Computed values

Compound  Case  Functional  Remark  Result
gas-phase oxidative addition of SiH2Cl2 to Ru(CH2CHCHCH2)(CO)2 to form Ru(CH2CHCHCH2)(SiH2Cl)Cl(CO)2  -  ωB97X-D3(BJ)  -  q_Hirshfeld(Ru) in the product 0.29 e
gas-phase reaction RuO4 + Si(OH)2(OSiH3)2 → RuO3(OSi(OH)(OSiH3)2)(OH)  second reactant: a molecular model of a geminal silanol; surface modeled: silica  ωB97X-D3(BJ)  a species has a lower, rearranged form  q_Hirshfeld(Ru) in the product 1.07 e
gas-phase reaction RuO4 + Si(NH2)(OSiH3)3 → RuO3(NHSi(OSiH3)3)(OH)  second reactant: a molecular model of an amino group on oxide; surface modeled: silicon oxynitride  ωB97X-D3(BJ)  a species has a lower, rearranged form  q_Hirshfeld(Ru) in the product 1.01 e
the gas-phase reaction Ru(chd)(CO)2 + B(OH)(OSiH3)2 → RuH(OB(OSiH3)2)(chd)(CO)2  second reactant: a molecular model of boron's hydroxyl; surface modeled: silica; chd: 1,3-cyclohexadiene  ωB97X-D3(BJ)  a species has a lower, rearranged form; the path may end in a higher isomer of the product  q_Hirshfeld(Ru) in the product 0.37 e
gas-phase addition of HCHO to RuO4 to form RuO2(HCOO)(OH)  -  ωB97X-D3(BJ)  -  q_Hirshfeld(Ru) in the product 0.90 e; q_Hirshfeld(C) in the product 0.18 e
gas-phase addition of N2H4 to RuO4 to form RuO3(NH2NH)(OH)  -  ωB97X-D3(BJ)  a species has a lower, rearranged form  q_Hirshfeld(Ru) in the product 0.89 e
gas-phase addition of H2O to RuOF4 to form Ru(OH)2F4  -  ωB97X-D3(BJ)  spin-contaminated  q_Hirshfeld(Ru) in the product 0.90 e
gas-phase oxidative addition Ru(chd)(CO)2 + CH4 → RuH(CH3)(chd)(CO)2  chd: 1,3-cyclohexadiene  ωB97X-D3(BJ)  a species has a lower, rearranged form  q_Hirshfeld(Ru) in the product 0.31 e
gas-phase oxidative addition Ru(C2H5)Cp(CO) + CH3CH2I → Ru(C2H5)2CpI(CO)  -  ωB97X-D3(BJ)  -  q_Hirshfeld(Ru) in the product 0.38 e
gas-phase oxidative addition Ru(Me-amd)2(CO) + SiH4 → RuH(Me-amd)2(SiH3)(CO)  Me-amd: N,N'-dimethylacetamidinate  ωB97X-D3(BJ)  a species has a lower, rearranged form; the bond is only partly broken in the product  q_Hirshfeld(Ru) in the product 0.39 e
gas-phase reaction Ru(tmm)(CO)2 + C6H5OH → RuH(OC6H5)(tmm)(CO)2  second reactant: a molecular model of a phenolic hydroxyl; surface modeled: an oxidised carbon mask, or a resist; tmm: trimethylenemethane  ωB97X-V  a species has a lower, rearranged form; a species is a high-lying triplet, not what would really form  q_Hirshfeld(Ru) in the product 0.35 e
the gas-phase reaction Ru(C2H5)Cp(CO) + SiH(OSiH3)3 → RuH(Si(OSiH3)3)(C2H5)Cp(CO)  second reactant: a molecular model of a hydride; surface modeled: silica  ωB97X-D3(BJ)  the bond is only partly broken in the product  q_Hirshfeld(Ru) in the product 0.31 e
the gas-phase oxidative addition Ru(C6H6) + HCl → RuH(C6H6)Cl  -  ωB97X-D3(BJ)  -  q_Hirshfeld(Ru) in the product 0.32 e
the gas-phase oxidative addition Ru(CH3)Cp(CO) + HI → RuH(CH3)CpI(CO)  -  ωB97X-D3(BJ)  -  q_Hirshfeld(Ru) in the product 0.34 e
gas-phase oxidative addition Ru(PhEt) + NH3 → RuH(PhEt)(NH2)  PhEt: ethylbenzene  ωB97X-D3(BJ)  -  q_Hirshfeld(Ru) in the product 0.30 e
gas-phase oxidative addition Ru(PhEt) + CH3CH2I → Ru(C2H5)(PhEt)I  PhEt: ethylbenzene  ωB97X-D3(BJ)  -  q_Hirshfeld(Ru) in the product 0.32 e
gas-phase reaction Ru(C2H5)Cp(CO) + Si(OH)2(OSiH3)2 → RuH(OSi(OH)(OSiH3)2)(C2H5)Cp(CO)  second reactant: a molecular model of a geminal silanol; surface modeled: silica  ωB97X-D3(BJ)  a species has a lower, rearranged form  q_Hirshfeld(Ru) in the product 0.45 e
gas-phase reaction Ru(chd)(CO)2 + SiH(OSiH3)3 → RuH(Si(OSiH3)3)(chd)(CO)2  second reactant: a molecular model of a hydride; surface modeled: silica; chd: 1,3-cyclohexadiene  ωB97X-D3(BJ)  the bond is only partly broken in the product  q_Hirshfeld(Ru) in the product 0.26 e
gas-phase reaction RuO4 + Si(OH)(CH3)(OSiH3)2 → RuO3(OSi(CH3)(OSiH3)2)(OH)  second reactant: a molecular model of a silanol beside a methyl; surface modeled: a low-k organosilicate  ωB97X-D3(BJ)  a species has a lower, rearranged form  q_Hirshfeld(Ru) in the product 1.06 e